[HSE] trigonal Ge2Si4As (P-3m1): computed lowest direct bandgap = 1.14 eV